HSE06 on r²SCAN geometries predicts that an O atom (bonded to 2 Ga and 1 Zn; 1.68 Å from the defect) at interstitial H (charge +1; as a hydroxyl; nearest metals Ga at 2.5 Å, Ga at 2.6 Å, Zn at 2.6 Å, In at 2.7 Å and Ga at 2.9 Å) in InGaZnO₄ (amorphous, low density, 5.24 g/cm³) (remark: such values missed their lab check; a learned potential made the glass) has a ¹⁷O NMR quadrupolar coupling parameter C_Q of 4.82 MHz.